First-principles data

With rev-vdW-DF2, we obtain for Sb<sub>2</sub>O<sub>3</sub> (P2<sub>1</sub>/c) a shortest Sb–X distance (X any atom) of 1.984 Å. Calculations on AsSb (P2<sub>1</sub>/m) with r²SCAN+D3(BJ) yield a shortest Sb–X distance (X any atom) of 2.673 Å.